First-principles data

When MnNiFe6Co6 (Amm2) is calculated with DFT-PBEsol, the D_calc is 8.659 g/cc, the average nearest-neighbor distance ⟨d_NN⟩ is 2.409 Å, the lattice parameter a is 2.800 Å, the lattice parameter b is 3.967 Å, the lattice constant c is 27.71 Å and the Mn–neighbour distance averaged over the 8 closest atoms is 2.438 Å.

We ran DFT-r2SCAN on Sr6LiMgIn4 (C2/m) and found that its D_calc is 4.093 g/cc, its average nearest-neighbor distance ⟨d_NN⟩ is 3.503 Å, its lattice parameter a is 11.55 Å, its lattice parameter b is 8.207 Å, its lattice constant c is 9.167 Å and its conventional unit cell angle β is 108.3 deg.